compound  symmetry  theory  result
Al4 Ca2 Sr1  Immm  DFT (r2SCAN)  interband ε2 (3 eV) 9.4; interband ε2 (5 eV) 4.4
Ti2AuSn  I4/mmm  DFT (r2SCAN)  interband ε2 (0.5 eV) 16; interband ε2 (0.75 eV) 20; interband ε2 (1 eV) 22; interband ε2 (1.25 eV) 25; interband ε2 (1.5 eV) 26; interband ε2 (2 eV) 21
Al1 Pd1 Zr6  I4/mmm  DFT (r2SCAN)  interband ε2 (3 eV) 13; interband ε2 (5 eV) 10
H1 Ir1 La1 P1  P4/nmm  DFT (r2SCAN)  interband ε2 (3 eV) 15; interband ε2 (5 eV) 7.5
Rh5 Si2 Sn1 Y2  P4/mbm  DFT (r2SCAN)  interband ε2 (3 eV) 11; interband ε2 (5 eV) 11
ScPtZn4  P6/mmm  DFT (r2SCAN)  interband ε2 (3 eV) 9.8; interband ε2 (5 eV) 9.1
Au4 Ga7 La3  C2/m  DFT (r2SCAN)  interband ε2 (3 eV) 10; interband ε2 (5 eV) 7.5
NdPt2B  P6222  DFT (r2SCAN)  interband ε2 (3 eV) 13; interband ε2 (5 eV) 9.7
La2RhPd  C2/m  DFT (r2SCAN)  interband ε2 (0.5 eV) 25; interband ε2 (0.75 eV) 16; interband ε2 (1 eV) 24; interband ε2 (1.25 eV) 22; interband ε2 (1.5 eV) 20; interband ε2 (2 eV) 22
B2 V1 W2  P4/mbm  DFT (r2SCAN)  interband ε2 (3 eV) 15; interband ε2 (5 eV) 13
Rh1 Sn4  I4_1/acd  DFT (r2SCAN)  interband ε2 (0.5 eV) 73; interband ε2 (0.75 eV) 62; interband ε2 (1 eV) 43; interband ε2 (1.25 eV) 38; interband ε2 (1.5 eV) 34; interband ε2 (2 eV) 31
N1 Ni8  Fm-3m  DFT (r2SCAN)  interband ε2 (3 eV) 11; interband ε2 (5 eV) 7.5